Calculated properties

TaSb (P4/nmm); r²SCAN+rVV10; bare conduction-electron plasma energy Ep 3.61 eV; minimum unscreened plasma energy over polarizations 3.05 eV; lowest plasmon energy 19.14 eV; solar energy absorption of an opaque layer 43 %; luminous transmittance of a 10 nm thick film 17 %; spectral width of the hyperbolic regime 0.00 eV
PdIn6Bi2 (P-62m); r²SCAN+rVV10; bare conduction-electron plasma energy Ep 5.26 eV; minimum unscreened plasma energy over polarizations 4.96 eV; lowest plasmon energy 11.87 eV; localized surface plasmon resonance quality factor −ε1/ε2 at 633 nm 0.71; solar energy absorption of an opaque layer 23 %; luminous transmittance of a 10 nm thick film 13 %
La3Rh4Sn2 (C2/m); r²SCAN; bare conduction-electron plasma energy Ep 3.20 eV; minimum unscreened plasma energy over polarizations 2.15 eV; lowest plasmon energy 11.81 eV; solar energy absorption of an opaque layer 45 %; luminous transmittance of a 10 nm thick film 25 %; spectral width of the hyperbolic regime 0.00 eV
Y2IrAgGa4 (Amm2); r²SCAN; bare conduction-electron plasma energy Ep 3.80 eV; minimum unscreened plasma energy over polarizations 3.10 eV; lowest plasmon energy 14.32 eV; solar energy absorption of an opaque layer 46 %; luminous transmittance of a 10 nm thick film 26 %; spectral width of the hyperbolic regime 0.00 eV
Ca2Ni5Ga4 (Fmmm); r²SCAN; bare conduction-electron plasma energy Ep 3.53 eV; minimum unscreened plasma energy over polarizations 2.37 eV; lowest plasmon energy 13.58 eV; localized surface plasmon resonance quality factor −ε1/ε2 at 633 nm 0.47; solar energy absorption of an opaque layer 40 %; luminous transmittance of a 10 nm thick film 39 %
LaRh2Al9 (P6/mmm); r²SCAN; bare conduction-electron plasma energy Ep 2.38 eV; lowest plasmon energy 15.09 eV; localized surface plasmon resonance quality factor −ε1/ε2 at 633 nm 0.12; solar energy absorption of an opaque layer 41 %; luminous transmittance of a 10 nm thick film 15 %; spectral width of the hyperbolic regime 0.00 eV
Ca2LaGa6 (P6/mmm); r²SCAN; bare conduction-electron plasma energy Ep 2.86 eV; lowest plasmon energy 13.10 eV; localized surface plasmon resonance quality factor −ε1/ε2 at 633 nm 0.06; solar energy absorption of an opaque layer 50 %; luminous transmittance of a 10 nm thick film 35 %; spectral width of the hyperbolic regime 0.00 eV
Ta5Mo2 (P-1); r²SCAN; bare conduction-electron plasma energy Ep 6.45 eV; minimum unscreened plasma energy over polarizations 6.18 eV; lowest plasmon energy 22.97 eV; localized surface plasmon resonance quality factor −ε1/ε2 at 633 nm 0.11; solar energy absorption of an opaque layer 33 %; luminous transmittance of a 10 nm thick film 22 %
WPd5Au4 (P4/mmm); r²SCAN; bare conduction-electron plasma energy Ep 5.65 eV; minimum unscreened plasma energy over polarizations 3.95 eV; lowest plasmon energy 23.15 eV; localized surface plasmon resonance quality factor −ε1/ε2 at 633 nm 0.55; solar energy absorption of an opaque layer 32 %; luminous transmittance of a 10 nm thick film 26 %
Sr3Ga4Al7 (C2/m); r²SCAN; bare conduction-electron plasma energy Ep 3.81 eV; minimum unscreened plasma energy over polarizations 3.21 eV; lowest plasmon energy 13.16 eV; localized surface plasmon resonance quality factor −ε1/ε2 at 633 nm 0.06; solar energy absorption of an opaque layer 34 %; luminous transmittance of a 10 nm thick film 15 %
V3Ru5 (Cmmm); r²SCAN; bare conduction-electron plasma energy Ep 4.34 eV; minimum unscreened plasma energy over polarizations 3.78 eV; lowest plasmon energy 10.99 eV; solar energy absorption of an opaque layer 32 %; luminous transmittance of a 10 nm thick film 7 %; spectral width of the hyperbolic regime 0.00 eV
La2AgGa10 (I4/mmm); r²SCAN; bare conduction-electron plasma energy Ep 4.49 eV; minimum unscreened plasma energy over polarizations 1.96 eV; lowest plasmon energy 13.39 eV; localized surface plasmon resonance quality factor −ε1/ε2 at 633 nm 0.18; solar energy absorption of an opaque layer 34 %; luminous transmittance of a 10 nm thick film 15 %
Y3ScZn2 (P4/mmm); r²SCAN; bare conduction-electron plasma energy Ep 3.16 eV; minimum unscreened plasma energy over polarizations 2.26 eV; lowest plasmon energy 12.58 eV; solar energy absorption of an opaque layer 47 %; luminous transmittance of a 10 nm thick film 29 %; spectral width of the hyperbolic regime 0.00 eV
VFe4 (I4/m); r²SCAN; bare conduction-electron plasma energy Ep 4.45 eV; minimum unscreened plasma energy over polarizations 4.14 eV; lowest plasmon energy 7.17 eV; solar energy absorption of an opaque layer 42 %; luminous transmittance of a 10 nm thick film 18 %; spectral width of the hyperbolic regime 0.00 eV
Zr2Fe3Co (P63/mmc); r²SCAN; bare conduction-electron plasma energy Ep 3.03 eV; minimum unscreened plasma energy over polarizations 2.82 eV; lowest plasmon energy 9.52 eV; localized surface plasmon resonance quality factor −ε1/ε2 at 633 nm 0.06; solar energy absorption of an opaque layer 40 %; luminous transmittance of a 10 nm thick film 17 %
Y2Cu3Al (Fmmm); r²SCAN; bare conduction-electron plasma energy Ep 4.53 eV; minimum unscreened plasma energy over polarizations 4.31 eV; lowest plasmon energy 12.86 eV; localized surface plasmon resonance quality factor −ε1/ε2 at 633 nm 1.5; solar energy absorption of an opaque layer 29 %; luminous transmittance of a 10 nm thick film 50 %
Pt4B (R-3m); r²SCAN; bare conduction-electron plasma energy Ep 5.43 eV; minimum unscreened plasma energy over polarizations 4.49 eV; localized surface plasmon resonance quality factor −ε1/ε2 at 633 nm 0.78; solar energy absorption of an opaque layer 29 %; luminous transmittance of a 10 nm thick film 29 %; spectral width of the hyperbolic regime 0.00 eV
Ca4Ag3Au2 (P-3m1); r²SCAN; bare conduction-electron plasma energy Ep 4.26 eV; minimum unscreened plasma energy over polarizations 3.91 eV; lowest plasmon energy 3.79 eV; width of the transparent region above the plasmon frequency 0.00 eV; localized surface plasmon resonance quality factor −ε1/ε2 at 633 nm 1.0; solar energy absorption of an opaque layer 30 %
SrMgAgGe2 (I-4m2); r²SCAN; bare conduction-electron plasma energy Ep 4.29 eV; minimum unscreened plasma energy over polarizations 3.92 eV; lowest plasmon energy 13.18 eV; solar energy absorption of an opaque layer 53 %; luminous transmittance of a 10 nm thick film 32 %; spectral width of the hyperbolic regime 0.15 eV
HfTaMo6 (Amm2); r²SCAN; bare conduction-electron plasma energy Ep 6.76 eV; minimum unscreened plasma energy over polarizations 6.44 eV; lowest plasmon energy 11.06 eV; localized surface plasmon resonance quality factor −ε1/ε2 at 633 nm 0.09; solar energy absorption of an opaque layer 33 %; luminous transmittance of a 10 nm thick film 16 %
Y2Ir3Ge (R-3m); r²SCAN; bare conduction-electron plasma energy Ep 4.38 eV; minimum unscreened plasma energy over polarizations 3.68 eV; lowest plasmon energy 14.20 eV; solar energy absorption of an opaque layer 39 %; luminous transmittance of a 10 nm thick film 21 %; spectral width of the hyperbolic regime 0.00 eV
Sc4As3Te (Cmmm); r²SCAN; bare conduction-electron plasma energy Ep 3.59 eV; minimum unscreened plasma energy over polarizations 3.43 eV; lowest plasmon energy 17.22 eV; solar energy absorption of an opaque layer 61 %; luminous transmittance of a 10 nm thick film 38 %; spectral width of the hyperbolic regime 0.00 eV
Y3Pd2PtIn3 (P-62m); r²SCAN; bare conduction-electron plasma energy Ep 3.74 eV; minimum unscreened plasma energy over polarizations 3.01 eV; lowest plasmon energy 11.67 eV; solar energy absorption of an opaque layer 45 %; luminous transmittance of a 10 nm thick film 27 %; spectral width of the hyperbolic regime 0.00 eV
TlHfH2Cl8 (C2/m); r²SCAN+rVV10; bare conduction-electron plasma energy Ep 1.78 eV; minimum unscreened plasma energy over polarizations 0.10 eV; lowest plasmon energy 1.50 eV; interband threshold energy Eib 3.57 eV; width of the transparent region above the plasmon frequency 2.07 eV; solar energy absorption of an opaque layer 82 %
ScRh4Ge6 (I-42m); r²SCAN; bare conduction-electron plasma energy Ep 2.77 eV; minimum unscreened plasma energy over polarizations 2.17 eV; lowest plasmon energy 18.91 eV; solar energy absorption of an opaque layer 52 %; luminous transmittance of a 10 nm thick film 21 %; spectral width of the hyperbolic regime 0.00 eV
ScNiRhPt (Pmmm); r²SCAN; bare conduction-electron plasma energy Ep 5.04 eV; minimum unscreened plasma energy over polarizations 4.80 eV; lowest plasmon energy 11.73 eV; solar energy absorption of an opaque layer 41 %; luminous transmittance of a 10 nm thick film 18 %; spectral width of the hyperbolic regime 0.00 eV
NiCr2S4 (Fd-3m); r²SCAN; bare conduction-electron plasma energy Ep 2.09 eV; lowest plasmon energy 21.19 eV; solar energy absorption of an opaque layer 67 %; luminous transmittance of a 10 nm thick film 47 %; average interband contribution to Im(ε) in the 800–2500 nm range 7.4
Li2LaTa2O7 (I4/mmm); r²SCAN; bare conduction-electron plasma energy Ep 2.61 eV; minimum unscreened plasma energy over polarizations 0.13 eV; lowest plasmon energy 1.93 eV; interband threshold energy Eib 0.50 eV; width of the transparent region above the plasmon frequency 3.31 eV; solar energy absorption of an opaque layer 72 %
Pd6GaSe2 (I4mm); r²SCAN; bare conduction-electron plasma energy Ep 2.86 eV; minimum unscreened plasma energy over polarizations 1.95 eV; localized surface plasmon resonance quality factor −ε1/ε2 at 633 nm 0.38; solar energy absorption of an opaque layer 37 %; luminous transmittance of a 10 nm thick film 23 %; spectral width of the hyperbolic regime 0.00 eV
GaSn2 (R-3m); r²SCAN; bare conduction-electron plasma energy Ep 9.72 eV; lowest plasmon energy 13.74 eV; localized surface plasmon resonance quality factor −ε1/ε2 at 633 nm 0.99; solar energy absorption of an opaque layer 16 %; luminous transmittance of a 10 nm thick film 8 %; spectral width of the hyperbolic regime 0.00 eV
La3Ag4Si4 (Immm); r²SCAN; bare conduction-electron plasma energy Ep 2.84 eV; minimum unscreened plasma energy over polarizations 2.17 eV; lowest plasmon energy 12.92 eV; solar energy absorption of an opaque layer 51 %; luminous transmittance of a 10 nm thick film 30 %; spectral width of the hyperbolic regime 0.00 eV
ScRhSi2 (Pnma); r²SCAN; bare conduction-electron plasma energy Ep 2.52 eV; minimum unscreened plasma energy over polarizations 1.26 eV; lowest plasmon energy 19.17 eV; solar energy absorption of an opaque layer 50 %; luminous transmittance of a 10 nm thick film 17 %; spectral width of the hyperbolic regime 0.02 eV